HSE06+D3(BJ) gives Rh substituting for In (site 2 of 2) in ε-InSe (1 of 16 replaced) (remark: doubtful) a total magnetic moment per cell of 0.500 μ_B and a largest local spin magnetic moment μ_spin of 0.328 μ_B.
HISS predicts that Sr substituting for Rb in orthorhombic Ag2 Hf1 Rb2 S4 [C222] (1 of 8 replaced) (remark: doubtful) has a total magnetic moment per cell of 0.500 μ_B and a largest local spin magnetic moment μ_spin of 0.048 μ_B.
GGA-PBEsol predicts that Ta substituting for Cr in rock-salt CrN [Fm-3m] (1 in 16) (remark: not the ground state; doubtful) has a total magnetic moment per cell of 31.3 μ_B.
GGA-PBEsol gives a neutral Nb interstitial in rhombohedral Ba2 Bi1 Nb1 O6 [R3] (calculated in a cell of 30 atoms) (remark: doubtful) a total magnetic moment per cell of 0.125 μ_B and a largest local spin magnetic moment μ_spin of 0.034 μ_B.
r2SCAN+rVV10 predicts that a neutral N vacancy (next to 2 Al and 2 Ga) in InGaAl3N5 [Cm] (30-atom cell) (remark: doubtful) has a total magnetic moment per cell of 0.371 μ_B and a largest local spin magnetic moment μ_spin of 0.028 μ_B.
mBEEF gives neutral In on the Se site (site 5 of 6) in trigonal Ga3 In5 Se6 Te2 [P3m1] (calculated in a cell of 48 atoms) (remark: doubtful: the moment doesn't fit the electron count, so bands are partly filled on this k-mesh) a total magnetic moment per cell of 0.759 μ_B and a largest local spin magnetic moment μ_spin of 0.113 μ_B.
LDA predicts that a neutral O interstitial in rhombohedral Br6 Mn1 Rb4 [R-3c] (calculated in a cell of 44 atoms) has a total magnetic moment per cell of 20 μ_B and a largest local spin magnetic moment μ_spin of 4.791 μ_B.
r2SCAN+D3(BJ) predicts that Zn substituting for Ga (site 4 of 4) in Ga4Al2P3Sb3 [P3m1] (1 in 12) (remark: doubtful) has a total magnetic moment per cell of 0.108 μ_B and a largest local spin magnetic moment μ_spin of 0.016 μ_B.
r2SCAN+rVV10 predicts that neutral Hf on the Co site in orthorhombic Co1 Hf1 P1 [Pnma] (calculated in a cell of 24 atoms) (remark: doubtful: the moment doesn't fit the electron count, so bands are partly filled on this k-mesh) has a total magnetic moment per cell of 1.412 μ_B and a largest local spin magnetic moment μ_spin of 0.696 μ_B.
r2SCAN-L gives a neutral vacancy on the Ti sublattice in tetragonal Ge1 O4 Ti1 [I4_1md] (calculated in a cell of 48 atoms) (remark: doubtful) a total magnetic moment per cell of 2.08 μ_B.
BEEF-vdW gives Pb substituting for W (site 2 of 2) in monoclinic WO3 [P21/c] (1 in 8) (remark: doubtful) a total magnetic moment per cell of 1.905 μ_B.
r²SCAN predicts that Cu substituting for Zn (site 2 of 2) in tetragonal Mn1 Te4 Zn3 [P-42m] (1 of 12 replaced) (remark: doubtful) has a total magnetic moment per cell of 0.407 μ_B and a largest local spin magnetic moment μ_spin of 4.453 μ_B.
r²SCAN predicts that Zn substituting for Ga (site 1 of 2) in rhombohedral Ga1 O6 Sc3 [R-3] (1 of 4 replaced) has a total magnetic moment per cell of 1 μ_B and a largest local spin magnetic moment μ_spin of 0.152 μ_B.
r²SCAN gives a neutral F interstitial in monoclinic Al1 Ba1 O6 Ti2 [Cm] (calculated in a cell of 30 atoms) a total magnetic moment per cell of 1.999 μ_B and a largest local spin magnetic moment μ_spin of 0.649 μ_B.
HSEsol gives Hf substituting for Pt in cubic Co1 Pt3 [Pm-3m] (1 of 24 replaced) (remark: doubtful) a total magnetic moment per cell of 23.53 μ_B.
optB88-vdW gives Ga substituting for Li in ferroelectric LiNbO3 (1 of 8 replaced) (remark: doubtful: the moment doesn't fit the electron count, so bands are partly filled on this k-mesh) a total magnetic moment per cell of 0.524 μ_B and a largest local spin magnetic moment μ_spin of 0.093 μ_B.